Calculated properties

DFT-PBEsol gives Co4NiCu3 (R-3m) a density of states N(E) averaged over approximately EF ± 0.4 eV of 1.093 states/eV per atom, an electron spin polarization in an energy window around EF of -66.10 % and a maximum local spin moment of 1.634 μB.